monoclinic SSeTeZn3 (space group Cc)
functional: optB86b-vdW
remark: doubtful: it includes the strain energy of another functional's geometry
formation energy: -0.64 eV/atom

tetragonal Sc3Zn (space group I4/mmm)
functional: PET-OMat-S (machine-learned potential)
formation energy: -0.06 eV/atom

orthorhombic CuGaLa2 (space group Pmm2)
functional: HSE06
remark: doubtful: it includes the strain energy of another functional's geometry
formation energy: -0.35 eV/atom

Sc2GaN3 (space group P2/m)
functional: PBEsol
formation energy: -1.40 eV/atom

tetragonal BiAsO4 (bismuth arsenate) (space group I41/a)
functional: HSE06
formation energy: -1.30 eV/atom
expt.: BiAsO4 (phase not stated): formation enthalpy -1.3736 eV/atom (298.15 K)

trigonal ordered Cd0.5Zn0.5Te (space group P3m1)
functional: PET-OMAD-S+D3(BJ) (machine-learned potential)
formation energy: -0.27 eV/atom

monoclinic HfLi2Na2O4 (space group C2/m)
functional: PBEsol
formation energy: -2.42 eV/atom

trigonal Rb6SSeTe2 (space group P3)
functional: r2SCAN+SOC
formation energy: -1.18 eV/atom

cubic AlOY3 (space group Pm-3m)
functional: HSE06
formation energy: -1.43 eV/atom

orthorhombic Ba2F6Sn (space group Immm)
functional: r²SCAN
formation energy: -3.54 eV/atom

BeTe (space group P42/mnm)
functional: r2SCAN+D3(BJ)-ATM
formation energy: -0.38 eV/atom

hexagonal AsC2PTi4 (space group P-6m2)
functional: HSE06
remark: doubtful: it includes the strain energy of another functional's geometry
formation energy: -1.10 eV/atom

orthorhombic CuPSe (space group Pnma)
functional: r²SCAN
formation energy: -0.19 eV/atom

tetragonal CuK4O2RbS (space group P4/mmm)
functional: MACE-MPA-0 (machine-learned potential)
formation energy: -1.11 eV/atom

orthorhombic Cu2HgSe2SnTe2 (space group Fmm2)
functional: PET-OMat-S (machine-learned potential)
formation energy: -0.20 eV/atom

rhombohedral CGaTa2 (space group R3m)
functional: PET-MAD-S 1.6 (machine-learned potential)
formation energy: -0.59 eV/atom

trigonal GaIn2NSb2 (space group P3m1)
functional: LDA
formation energy: 0.11 eV/atom

tetragonal Ag2CuNbTe4 (space group P-42m)
functional: r²SCAN
formation energy: -0.33 eV/atom

AgPtCuAl (space group Pmmm)
functional: HSE06
formation energy: -0.43 eV/atom

orthorhombic BeCdHgSe3 (space group Imm2)
functional: r²SCAN
formation energy: -0.58 eV/atom

Rh3P3I5Br (space group P31m)
functional: rVV10
formation energy: -0.54 eV/atom

cubic CuGaNiRu (space group F-43m)
functional: r²SCAN
formation energy: -0.09 eV/atom

rhombohedral ClF2Na (space group R-3m)
functional: SevenNet-l3i5 (machine-learned potential)
formation energy: -1.57 eV/atom

tetragonal AlCr2Mn3 (space group P4/mmm)
functional: MACE-MPA-0 (machine-learned potential)
formation energy: -0.15 eV/atom

tetragonal Co2GeRuSi2 (space group P4mm)
functional: PET-OMat-S (machine-learned potential)
formation energy: -0.33 eV/atom

orthorhombic AuZnZr2 (space group Cmmm)
functional: rev-vdW-DF2
remark: doubtful: it includes the strain energy of another functional's geometry
formation energy: -0.41 eV/atom

rhombohedral CsK3O6Pb4 (space group R3)
functional: PBEsol
formation energy: -1.27 eV/atom

ilmenite-type zinc metastannate
functional: MACE-MPA-0 (machine-learned potential)
formation energy: -1.67 eV/atom

tetragonal AgIn2PSe2 (space group I-4m2)
functional: PET-OMat-S (machine-learned potential)
formation energy: -0.36 eV/atom

orthorhombic ordered W0.25Mo0.75Te2 (space group Imm2)
functional: optB88-vdW
remark: doubtful: it includes the strain energy of another functional's geometry
formation energy: -0.19 eV/atom

cubic Ni2O4Pb (space group Fd-3m)
functional: PBEsol
remark: doubtful
formation energy: -0.83 eV/atom

tetragonal NiSiW2 (space group P4/mmm)
functional: HSE06
formation energy: 0.10 eV/atom